Q: What does r²SCAN give for TiAu2Zn3 (C2/m)?
A: The largest spin moment within a sphere is 0.77 μB.

Task: estimate the r²SCAN+U result for RbVF3 (Pm-3m).
Answer: largest spin moment within a sphere 2.28 μB

Q: What does r²SCAN give for Ce3Pd4Si4 (Immm)?
A: The largest spin moment within a sphere is 0.91 μB.

Task: estimate the r²SCAN+rVV10 result for LiTl2U2S6 (C2/m).
Answer: largest spin moment within a sphere 1.56 μB